Calculations on orthorhombic IrGa2 (space group Cmcm, No. 63) with HSE06 + spin-orbit coupling yield an intrinsic electrical conductivity in the c direction divided by the relaxation time at room temperature of 130 ×10¹⁸ per Ω m s, an intrinsic electrical conductivity in the c direction divided by the relaxation time at 600 K of 120 ×10¹⁸ per Ω m s and an intrinsic electrical conductivity in the c direction divided by the relaxation time at 900 K of 120 ×10¹⁸ per Ω m s.